First-principles data

BaSrScTiO6 (space group F-43m); OFR2; calculated energy band gap 0.0 eV
KInAu2I4 (space group I222); GW (G₀W₀@PBE) (remark: doubtful: the step to a band edge, which was taken from another method's bands, may not hold here); calculated energy band gap 3.4 eV
Co2PtNi2Al5, (101) thin film, approximately 8 Å thick, indexed in the unit cell of the ordered structure; DFT-PBEsol; calculated energy band gap 0.0 eV
Nb4SbSe8 (space group F-43m, cubic); PBEsol+DMFT; calculated energy band gap 0.0 eV
SrMgGe (space group Pnma), (100) surface, 15.5 Å film; DFT-HSE06; calculated energy band gap 0.0 eV
Fe2CuAl3, (110) thin film, ~8 Å thick, outermost Cu replaced by Ag; PBEsol+DMFT; calculated energy band gap 0.0 eV
ZrSe (space group P63/mmc, hexagonal); HISS+SOC; calculated energy band gap 0.0 eV
ordered Cd0.5Zn0.5S(1 1 0) surface (space group Pmn21, orthorhombic), slab thickness = 6.8 Å; DFT-HSE06; calculated energy band gap 3.0 eV